{"compound": "ordered Hf0.5Zr0.5N", "space_group": "R-3m", "method": "r2SCAN meta-GGA", "smallest principal value of ħω_p [eV]": 7.17, "total solar absorptance of a smooth, flat surface [%]": 12, "negative of the ratio of the real to the imaginary part of the permittivity at 633 nm": 6.71, "reflectance at 633 nm [%]": 93, "light transmittance τ_v of a layer of thickness 10 nm under daylight illumination [%]": 61, "reflectance difference between polarizations at 633 nm [points]": 3}
{"compound": "Be2Al2Te5", "space_group": "Imm2", "method": "r2SCAN meta-GGA", "theoretical band gap E_g [eV]": 1.13}
{"compound": "RbNaSiO3", "space_group": "P21", "method": "the Bethe-Salpeter equation (on r2SCAN's bands)", "E_b^BSE (lowest singlet exciton) [eV]": 0.929, "splitting between the lowest singlet and the lowest bright exciton [meV]": 0.000, "total oscillator strength density of the lowest-lying bright exciton [per nm³]": 0.26, "ΔE_ST [meV]": 178.6}
{"compound": "CaAs2O6", "space_group": "P-31m", "method": "r2SCAN meta-GGA", "ε_∞": 3.35, "frequency of the lowest-lying optic mode at the zone centre [cm-1]": 193, "highest zone-centre vibrational frequency including the LO shift [cm-1]": 786}